Computed values

- rhombohedral bismuth telluride (0001)/hexagonal silicon nitride (10-10), coincidence cell 2: r²SCAN+rVV10 work of separation 0.662 J m⁻², shortest interatomic distance across the interface 2.16 Å, interface dipole barrier -0.834 eV